Q: What does HSE06 give for NbV3N4 (I4/mmm, #139)?
A: The formation energy per atom is -1.00 eV per atom.